Simulation summary

LaRu2GeP in I4mm by DFT-PBEsol => lowest Γ-point phonon frequency excluding acoustic modes (imaginary reported as negative) 116.1 cm⁻¹
Sr2CdTeO6 in C2/m by DFT-PBEsol => lowest Γ-point phonon frequency excluding acoustic modes (imaginary reported as negative) 71.97 cm⁻¹
Co3PdNi6 in P21/m by MACE-MPA-0 (machine-learned potential) => lowest Γ-point phonon frequency excluding acoustic modes (imaginary reported as negative) 107.3 cm⁻¹
IrPTe in P213 by PET-OMAD-S (machine-learned potential) => lowest Γ-point phonon frequency excluding acoustic modes (imaginary reported as negative) 102.1 cm⁻¹
Sr3Ca4Zn in P4/mmm by DFT-PBEsol => lowest Γ-point phonon frequency excluding acoustic modes (imaginary reported as negative) 35.81 cm⁻¹
YSc2ZrSb2 in I4mm by DFT-PBEsol => lowest Γ-point phonon frequency excluding acoustic modes (imaginary reported as negative) 84.33 cm⁻¹
HgZn4SeTe4 in R3m by DFT-PBEsol => lowest Γ-point phonon frequency excluding acoustic modes (imaginary reported as negative) 19.90 cm⁻¹
Ti2CoZn in P4/mmm by DFT-PBEsol => lowest Γ-point phonon frequency excluding acoustic modes (imaginary reported as negative) 120.9 cm⁻¹